| Formula | Symmetry | Case | Theory | Remark | Result |
|---|---|---|---|---|---|
| Li4CoTeO6 | C2 | (10-1) surface | r²SCAN | - | surface energy per unit area 0.83 J m⁻² |
| orthorhombic ScTi4N5 | Immm, orthorhombic | - | isotropic Eliashberg theory in PBEsol | - | superconducting transition temperature from isotropic Eliashberg theory 5.7 K |
| monoclinic SrLaZnRuO6 | P2_1, monoclinic | - | r²SCAN | - | bulk elastic modulus 156 GPa |
| yttrium gallium garnet (Y3Ga5O12) | - | - | HSE | - | magnetic moment per atom 0.00 μB per atom |
| TaAl2 | Pnma | - | r²SCAN | - | density 8.13 g/cm3; E_compound − E_competing phases 40 meV/atom; cohesive energy of the solid 5.36 eV atom⁻¹; electronic DOS g(EF) 0.42 per eV per atom |
| BaGe2O5 | Cmce | - | r²SCAN | - | calculated band-gap energy 2.77 eV |
| Ca3Sn2O7 | Cmc21 | - | r²SCAN | - | a-axis lattice thermal conductivity at 300 K (r2SCAN, phonon BTE) 4.12 W/mK; phonon thermal conductivity along b at 300 K from r²SCAN Boltzmann transport calculations 4.87 W/mK; lattice thermal conductivity κL in the c direction at 300 K from the phonon BTE with the r2SCAN functional 5.31 W/mK; phonon mean free path at 50% cumulative lattice thermal conductivity at 300 K (BTE, r2SCAN) 42.9 nm; κL (avg., isotopically pure, 300 K, r2SCAN-BTE) 4.79 W/mK; four-phonon scattering fraction for heat-carrying modes at 300 K from the Boltzmann transport equation with r2SCAN 8.7 % |
| tetragonal Zr2MnB2 | P4/mbm, tetragonal | - | r²SCAN | - | heat of formation -0.56 eV atom⁻¹ |
| Mg3TeSe2 | Immm | - | r2SCAN+rVV10 | - | cell volume per atom 22.2 A^3/atom |
| MoSi2O6 | C2/c | - | r2SCAN+U | without scattering by spins | lattice thermal conductivity along the a axis at 300 K from the Boltzmann transport equation with r2SCAN+U 4.38 W/mK; b-axis κL at 300 K from the phonon BTE with r2SCAN+U 3.43 W/mK; lattice thermal conductivity along the c axis at 300 K (BTE, r2SCAN+U) 6.33 W/mK; largest eigenvalue of κ_lat (r2SCAN+U, phonon BTE, T = 300 K) 6.42 W/mK; κl,avg (300 K, isotopically pure, BTE, r²SCAN+U) 4.76 W/mK |
| orthorhombic Ga2Te3 | Imm2, orthorhombic | - | r²SCAN | - | bulk elastic modulus 26 GPa |
| cubic In4SbTe3 | Pm-3m, cubic | - | r2SCAN+rVV10 | - | spectral width of the hyperbolic region 0.00 eV; chroma C* 9; lightness L* 76; a* value 3; b* component in CIE L*a*b* color space -9; smallest principal plasma frequency ħω_p 6.16 eV |
| CaBi2O6 | P-31m | temperature: 300 | HSE | - | lattice thermal cond. κ_latt ∥ c (T = 300 K, HSE06, Boltzmann eq.) 3.41 W/mK |
| monoclinic RaMo3O10 | P2_1/c, monoclinic | - | r2SCANh, of the electrons alone, at long wavelengths | - | birefringence magnitude 0.231; index of refraction (n) 2.018 |
| orthorhombic YNiIn2(010) | Cmcm, orthorhombic | spin-restricted | r²SCAN | - | surface energy per unit area 1.11 J m⁻² |
| tetragonal Ta5Si3(321) | - | - | r²SCAN | - | vacuum work function 4.29 eV |